r2SCAN predicts that C substituting for Ge in chalcopyrite CdGeAs2 (I-42d) (1 in 8) has a unit-cell edge length a of 5.956 Å, a c of 11.01 Å, an average bond length at the dopant site (4 nearest neighbors) of 2.061 Å and a volumetric strain based on volume per atom of -3.536 %.
PBEsol predicts that substitutional Pt on the Ti site (PtTi) in AlB2-type titanium diboride (substitution level 1/8) has an energy of substitution of 5.42 eV.
HSE03 gives the (10-10) surface of BaSrTe2 (R-3m) (slab thickness = 8.3 Å) a CBM depth below vacuum of 3.00 eV.
r2SCAN predicts that a neutral Co-site vacancy (VCo) (next to 5 Ag, 2 Co and 5 Cu) in Co3Ag2Cu3 (Cm) (supercell size: 24 atoms) has an average outward displacement of the defect's nearest neighbors of -0.014 Å and a maximum atomic displacement in the host lattice of 0.182 Å.
r2SCAN+D3(BJ) predicts that substitutional Mn on the In site (MnIn) (site 2 of 2) in diindium pentatelluride (In2Te5) (P1) (substitution level 1/8) has an energy of substitution of 0.32 eV.
HSE06 predicts that substitutional B on the N site (BN) in Ba3CrN3 (P6_3/m) (substitution level 1/12) has a DOS near EF (about ±0.4 eV) of 0.114 states/eV per atom, a near-EF spin polarization of -3.66 %, a total spin magnetic moment of the cell of 1.998 Bohr magnetons and a highest spin magnetic moment among all atomic sites of 0.114 Bohr magnetons.
PBEsol predicts that substitutional Al on the Zn site (AlZn) in MgCdZn2O4 (Pmm2) (substitution level 1/8) has a calculated largest energy gap near the Fermi level of 0.743 eV and a calculated occupied-unoccupied gap of 0.000 eV.
PBE0 gives a neutral Cr-site vacancy (VCr) in Ba3CrO5 (I4/mcm) (supercell size: 36 atoms) a calculated occupied-unoccupied gap of 1.475 eV, a total spin magnetic moment of the cell of 2 Bohr magnetons and a highest spin magnetic moment among all atomic sites of 0.838 Bohr magnetons.